{"formula": "As₄Ca₃CuPt₃", "sg": "Pmmm", "xc": "r2SCAN", "net moment [μB/atom]": 0.00}
{"formula": "Fe₂O₅P", "sg": "I4₁md", "xc": "r2SCANh", "band gap by r2SCANh [eV]": 0.79}
{"formula": "Ag₂GdMg", "sg": "Fm3̄m", "xc": "r2SCAN", "remark": "the magnetic order is undecided", "largest atomic moment [μB]": 7.20, "magnetisation [T]": 1.05, "size of the spin polarisation at Fermi level [%]": 10, "lead of parallel spins over the best other order [meV per magnetic atom]": 0.0}
{"formula": "O₆V₅", "sg": "P1̄", "xc": "r2SCAN linear response", "magnon bandwidth by linear response [meV]": 183, "Curie-Weiss temperature by linear response [K]": -906, "magnon speed by linear response [km/s]": 54.3, "mean-field Néel temperature by linear response [K]": 705}
{"formula": "Be₃Co", "sg": "P6₃/mmc", "xc": "r2SCAN", "density [g/cm³]": 4.37, "energy above competing phases [meV/atom]": 39, "cohesive energy [eV/atom]": 4.22, "states at Fermi level [per eV per atom]": 0.41}
{"formula": "ordered Na₀.₅Li₀.₅NiF₃", "sg": "Pc", "xc": "r2SCAN", "largest altermagnetic splitting [eV]": 0.07, "mean altermagnetic splitting [eV]": 0.007, "lead of the best altermagnetic order over the best other [meV per magnetic atom]": 4.7}
{"formula": "GdPtCu3Zn", "sg": "P-6m2", "xc": "r2SCAN", "density [g/cm³]": 10.64, "energy above competing phases [meV/atom]": 68, "cohesive energy [eV/atom]": 4.23, "states at Fermi level [per eV per atom]": 0.39}
{"formula": "NaP2N4H", "sg": "P1", "xc": "HSE06", "volume [Å³/atom]": 10.5}
{"formula": "ordered Hg₀.₅Cd₀.₅Te", "sg": "Cmmm", "xc": "HSE06", "computed band gap [eV]": 0.81}
{"formula": "As₅S₃Zr₄", "sg": "P4mm", "xc": "PBE", "volume [Å³/atom]": 18.8}
{"formula": "Pb2O(TeO3)", "sg": "C2/m", "xc": "PBE", "volume [Å³/atom]": 20.8}
{"formula": "Cl₆KMnSb", "sg": "P312", "xc": "r2SCAN", "computed band gap [eV]": 3.54}